Computed values

We ran PBE0-D3(BJ) on r²SCAN+rVV10 geometries on the reaction Si-O + CH3OH → Si-OCH3 + H-O of one molecule with one Si-O bond in H-containing amorphous SiOCN (11 at.% H, simulated as Si₄₀O₄₀N₁₈C₁₀H₁₄) (at one 1.68 Å bond picked for a low product, with the attacked Si bonded to 2 O, 1 N and 1 C, and the leaving O to 2 Si at an angle of 153° to the bond) (remark: not checked against measurements; the glass is a bond-switching model) and found that its energy of the molecular precursor state relative to the gas-phase molecule plus the empty glass is -0.73 eV.

We ran rev-vdW-DF2 on r²SCAN+rVV10 geometries on the reaction B-O + CH3OH → B-OCH3 + H-O of one molecule with one B-O bond in borophosphosilicate glass (Si₂₈B₆P₄O₇₅, B:P:Si = 3:2:14) (one site selected for a low-lying product, d(B–O) = 1.35 Å, ∠B–O–Si = 155°, attacked B with 3 O neighbors, leaving O with 1 B and 1 Si) (remark: not checked against measurements; the glass is a bond-switching model) and found that its energy of the molecular precursor state relative to the gas-phase molecule plus the empty glass is -0.58 eV.

We ran rev-vdW-DF2 on r²SCAN+rVV10 geometries on the reaction Si-O + H2 → Si-H + H-O of one molecule with one Si-O bond in glassy ZrSiO₄ (one typical bond, r(Si–O) = 1.67 Å, CN(attacked Si) = 4 O, CN(leaving O) = 1 Si + 2 Zr, θ at O = 126°, 129° relative to the bond) (remark: not checked against measurements; a learned potential made the glass; the search is unsure in glasses with a metal) and found that its energy of the molecular precursor state relative to the gas-phase molecule plus the empty glass is 0.22 eV.

We ran r²SCAN on r²SCAN+rVV10 geometries on the reaction Si-H + HBr → Si-Br + H2 of one molecule with one Si-H bond in hydrogenated amorphous silicon carbonitride (SiCN:H) with 21% H (modelled as Si46N32C26H28) (at one 1.49 Å bond picked for a low product, with the attacked Si bonded to 1 H, 2 N and 1 C, and the leaving H to 1 Si) (remark: not checked against measurements; the glass is a bond-switching model; this glass's gap and easiest reactions may be those of defects) and found that its energy of the molecular precursor state relative to the gas-phase molecule plus the empty glass is 0.26 eV.

When the reaction P-O + H2S → P-SH + H-O of one molecule with one P-O bond in phosphosilicate glass (PSG) with P:Si = 1:8 (Si₃₂P₄O₇₄ model) (single typical site: bond length 1.58 Å, P under attack with 4 O neighbors, departing O with 2 P neighbors and a bond angle of 132°) is calculated with rev-vdW-DF2 on r²SCAN+rVV10 geometries (remark: not checked against measurements; the glass is a bond-switching model), the energy of the molecular precursor state relative to the gas-phase molecule plus the empty glass is 0.46 eV.

When the reaction In-O + NH3 → In-NH2 + H-O of one molecule with one In-O bond in glassy In₂O₃ (attack at the In of one InO5 unit, on a typical 2.15 Å bond whose leaving O is shared by 4 In at 99°, 102° and 107° to it) is calculated with PBE0-D3(BJ) on r²SCAN+rVV10 geometries (remark: not checked against measurements; a learned potential made the glass; other bonds change too; the search is unsure in glasses with a metal), the energy of the molecular precursor state relative to the gas-phase molecule plus the empty glass is 2.08 eV.

We ran rev-vdW-DF2 on r²SCAN+rVV10 geometries on the reaction Si-O + H2S → Si-SH + H-O of one molecule with one Si-O bond in organosilicate glass (SiCOH) with one methyl group to each Si (modelled as Si22C22O33H66) (at one 1.63 Å bond picked as typical, with the attacked Si bonded to 3 O and 1 C, and the leaving O to 2 Si at an angle of 133° to the bond) (remark: not checked against measurements; the glass is a bond-switching model) and found that its energy of the molecular precursor state relative to the gas-phase molecule plus the empty glass is 0.01 eV.

When the reaction As-Se + HCl → As-Cl + H-Se of one molecule with one As-Se bond in glassy As₂Se₃ (at one 2.4 Å bond picked as typical, with the attacked As bonded to 3 Se, and the leaving Se to 1 Se and 1 As at an angle of 97° to the bond) is calculated with r²SCAN+rVV10 (remark: not checked against measurements; a learned potential made the glass; includes a lasting rearrangement of the glass), the energy of the molecular precursor state relative to the gas-phase molecule plus the empty glass is -0.44 eV.

When the reaction Ge-O + HBr → Ge-Br + H-O of one molecule with one Ge-O bond in glassy GeO₂ (one site chosen for a low-lying TS, d(Ge–O) = 1.74 Å, ∠Ge–O–Ge = 131°, 4 O on the attacked Ge, 2 Ge on the leaving O) is calculated with r²SCAN+rVV10 (remark: not checked against measurements; a learned potential made the glass), the energy of the molecular precursor state relative to the gas-phase molecule plus the empty glass is -0.26 eV.

We ran r²SCAN on r²SCAN+rVV10 geometries on the reaction Ge-Se + H2 → Ge-H + H-Se of one molecule with one Ge-Se bond in glassy GeSe (single typical site: bond length 2.52 Å, Ge under attack with 3 Se neighbors, departing Se with 2 Ge neighbors and a bond angle of 109°) (remark: not checked against measurements; a learned potential made the glass; includes a lasting rearrangement of the glass) and found that its energy of the molecular precursor state relative to the gas-phase molecule plus the empty glass is 0.32 eV.

When the reaction Ga-O + NH3 → Ga-NH2 + H-O of one molecule with one Ga-O bond in glassy InGaZnO₄ (attack on the Ga of one GaO5 unit, at a 1.85 Å bond selected for a low-lying product, leaving O shared by 1 Ga and 2 In at 97° and 150° to that bond) is calculated with PBE0-D3(BJ) on r²SCAN+rVV10 geometries (remark: not checked against measurements; a learned potential made the glass; other bonds change too; the search is unsure in glasses with a metal; includes a lasting rearrangement of the glass), the energy of the molecular precursor state relative to the gas-phase molecule plus the empty glass is -0.20 eV.

We ran r²SCAN+rVV10 on the reaction S-S + CH3OH → S-OCH3 + H-S of one molecule with one S-S bond in glassy GeS₂ (at one 2.06 Å bond picked for a low product, with the attacked S bonded to 1 S and 1 Ge, and the leaving S to 1 S and 1 Ge at an angle of 95° to the bond) (remark: not checked against measurements; a learned potential made the glass) and found that its energy of the molecular precursor state relative to the gas-phase molecule plus the empty glass is -0.44 eV.

When the reaction Si-CH3 + CH3OH → Si-OCH3 + CH4 of one molecule with one Si-CH3 bond in Si₃₀C₁₀O₅₅H₃₀ supercell representing OSG (SiCOH) with 1 terminal methyl per 3 Si (scissile bond of 1.84 Å chosen to give a low-energy transition structure, attacked Si center bearing 3 O and 1 C, departing C bearing 3 H and 1 Si, angled 110°, 111° and 112° from that bond) is calculated with r²SCAN on r²SCAN+rVV10 geometries (remark: not checked against measurements; the glass is a bond-switching model), the energy of the molecular precursor state relative to the gas-phase molecule plus the empty glass is -0.24 eV.